DFT results

When ThCu2Sn2 (P4/nmm) is calculated with r²SCAN, the imaginary part of the interband dielectric function at 0.5 eV is 75, the imaginary part of the interband dielectric function at 0.75 eV is 47, the imaginary part of the interband dielectric function at 1 eV is 36, the imaginary part of the interband dielectric function at 1.25 eV is 34, the imaginary part of the interband dielectric function at 1.5 eV is 27 and the imaginary part of the interband dielectric function at 2 eV is 23.
When In₆Ag₆Ca (Immm, no. 71) is calculated with r²SCAN, the imaginary part of the interband dielectric function at 0.5 eV is 97, the imaginary part of the interband dielectric function at 0.75 eV is 69, the imaginary part of the interband dielectric function at 1 eV is 59, the imaginary part of the interband dielectric function at 1.25 eV is 45, the imaginary part of the interband dielectric function at 1.5 eV is 36 and the imaginary part of the interband dielectric function at 2 eV is 21.
We ran r²SCAN on Ni₆FeMo (P4/mmm, no. 123) and found that its imaginary part of the interband dielectric function at 3 eV is 22 and its imaginary part of the interband dielectric function at 5 eV is 6.7.
We ran r²SCAN on PtBa (Cmcm, no. 63) and found that its imaginary part of the interband dielectric function at 3 eV is 13 and its imaginary part of the interband dielectric function at 5 eV is 5.6.
When AuIrY₂C (P4/mmm, no. 123) is calculated with r²SCAN, the imaginary part of the interband dielectric function at 3 eV is 11 and the imaginary part of the interband dielectric function at 5 eV is 6.8.
When Ag₂Pt₅Mg (I4/mmm, no. 139) is calculated with r²SCAN, the imaginary part of the interband dielectric function at 0.5 eV is 84, the imaginary part of the interband dielectric function at 0.75 eV is 71, the imaginary part of the interband dielectric function at 1 eV is 55, the imaginary part of the interband dielectric function at 1.25 eV is 47, the imaginary part of the interband dielectric function at 1.5 eV is 35 and the imaginary part of the interband dielectric function at 2 eV is 25.
When RhTiCa (P4/nmm, no. 129) is calculated with r²SCAN, the imaginary part of the interband dielectric function at 0.5 eV is 24, the imaginary part of the interband dielectric function at 0.75 eV is 16, the imaginary part of the interband dielectric function at 1 eV is 23, the imaginary part of the interband dielectric function at 1.25 eV is 27, the imaginary part of the interband dielectric function at 1.5 eV is 22 and the imaginary part of the interband dielectric function at 2 eV is 10.
We ran r²SCAN on CaHf4Ir5 (P4/mmm) and found that its imaginary part of the interband dielectric function at 3 eV is 10 and its imaginary part of the interband dielectric function at 5 eV is 14.
When Al₂Pd₄HfY (P-6m2, no. 187) is calculated with r²SCAN, the imaginary part of the interband dielectric function at 0.5 eV is 80, the imaginary part of the interband dielectric function at 0.75 eV is 34, the imaginary part of the interband dielectric function at 1 eV is 21, the imaginary part of the interband dielectric function at 1.25 eV is 15, the imaginary part of the interband dielectric function at 1.5 eV is 11 and the imaginary part of the interband dielectric function at 2 eV is 8.3.
When Bi₃Rh₂Ca₃ (Cmcm, no. 63) is calculated with r2SCAN+rVV10, the imaginary part of the interband dielectric function at 0.5 eV is 36, the imaginary part of the interband dielectric function at 0.75 eV is 25, the imaginary part of the interband dielectric function at 1 eV is 16, the imaginary part of the interband dielectric function at 1.25 eV is 13, the imaginary part of the interband dielectric function at 1.5 eV is 15 and the imaginary part of the interband dielectric function at 2 eV is 14.
We ran r²SCAN on Ir₂NiCr₂ (C2/m, no. 12) and found that its imaginary part of the interband dielectric function at 0.5 eV is 102, its imaginary part of the interband dielectric function at 0.75 eV is 82, its imaginary part of the interband dielectric function at 1 eV is 81, its imaginary part of the interband dielectric function at 1.25 eV is 67, its imaginary part of the interband dielectric function at 1.5 eV is 56 and its imaginary part of the interband dielectric function at 2 eV is 40.
We ran r²SCAN on Pt₂V₅Ta (P-4m2, no. 115) and found that its imaginary part of the interband dielectric function at 3 eV is 16 and its imaginary part of the interband dielectric function at 5 eV is 11.
When ZrHf₃C₂Sb₂ (P3m1, no. 156) is calculated with r²SCAN, the imaginary part of the interband dielectric function at 3 eV is 13 and the imaginary part of the interband dielectric function at 5 eV is 11.
When Al₂Au₃Zr₂ (C2/m, no. 12) is calculated with r²SCAN, the imaginary part of the interband dielectric function at 3 eV is 13 and the imaginary part of the interband dielectric function at 5 eV is 10.
We ran r²SCAN on GaZn₆CuBa₂ (R-3m, no. 166) and found that its imaginary part of the interband dielectric function at 0.5 eV is 84, its imaginary part of the interband dielectric function at 0.75 eV is 64, its imaginary part of the interband dielectric function at 1 eV is 39, its imaginary part of the interband dielectric function at 1.25 eV is 29, its imaginary part of the interband dielectric function at 1.5 eV is 29 and its imaginary part of the interband dielectric function at 2 eV is 19.
We ran r²SCAN on SrNi2GeAs (I4mm) and found that its imaginary part of the interband dielectric function at 0.5 eV is 32, its imaginary part of the interband dielectric function at 0.75 eV is 24, its imaginary part of the interband dielectric function at 1 eV is 13, its imaginary part of the interband dielectric function at 1.25 eV is 11, its imaginary part of the interband dielectric function at 1.5 eV is 16 and its imaginary part of the interband dielectric function at 2 eV is 15.
We ran r²SCAN on Au₃Y₄Ge (Pmm2, no. 25) and found that its imaginary part of the interband dielectric function at 0.5 eV is 71, its imaginary part of the interband dielectric function at 0.75 eV is 37, its imaginary part of the interband dielectric function at 1 eV is 26, its imaginary part of the interband dielectric function at 1.25 eV is 24, its imaginary part of the interband dielectric function at 1.5 eV is 23 and its imaginary part of the interband dielectric function at 2 eV is 13.
When Pt₂Ca₃P₄ (C2/m, no. 12) is calculated with r²SCAN, the imaginary part of the interband dielectric function at 0.5 eV is 16, the imaginary part of the interband dielectric function at 0.75 eV is 8.4, the imaginary part of the interband dielectric function at 1 eV is 9.4, the imaginary part of the interband dielectric function at 1.25 eV is 7.7, the imaginary part of the interband dielectric function at 1.5 eV is 7.6 and the imaginary part of the interband dielectric function at 2 eV is 8.4.
When Sc6SbP2Se3 (C2/m) is calculated with r²SCAN, the imaginary part of the interband dielectric function at 0.5 eV is 41, the imaginary part of the interband dielectric function at 0.75 eV is 20, the imaginary part of the interband dielectric function at 1 eV is 11, the imaginary part of the interband dielectric function at 1.25 eV is 5.9, the imaginary part of the interband dielectric function at 1.5 eV is 6.8 and the imaginary part of the interband dielectric function at 2 eV is 6.9.
We ran r²SCAN on SrIrGa4 (Cmcm) and found that its imaginary part of the interband dielectric function at 0.5 eV is 87, its imaginary part of the interband dielectric function at 0.75 eV is 69, its imaginary part of the interband dielectric function at 1 eV is 46, its imaginary part of the interband dielectric function at 1.25 eV is 33, its imaginary part of the interband dielectric function at 1.5 eV is 27 and its imaginary part of the interband dielectric function at 2 eV is 19.
When LaMnNi2 (R-3m) is calculated with r²SCAN, the imaginary part of the interband dielectric function at 0.5 eV is 67, the imaginary part of the interband dielectric function at 0.75 eV is 42, the imaginary part of the interband dielectric function at 1 eV is 33, the imaginary part of the interband dielectric function at 1.25 eV is 28, the imaginary part of the interband dielectric function at 1.5 eV is 26 and the imaginary part of the interband dielectric function at 2 eV is 20.
We ran r²SCAN on Sc4Ir3Ga (P4/mmm) and found that its imaginary part of the interband dielectric function at 3 eV is 9.2 and its imaginary part of the interband dielectric function at 5 eV is 16.
We ran r²SCAN on Ni₅Sc₄Ca (P4/mmm, no. 123) and found that its imaginary part of the interband dielectric function at 3 eV is 11 and its imaginary part of the interband dielectric function at 5 eV is 9.6.
When GaPt₃Ti (C2/c, no. 15) is calculated with r²SCAN, the imaginary part of the interband dielectric function at 3 eV is 20 and the imaginary part of the interband dielectric function at 5 eV is 9.7.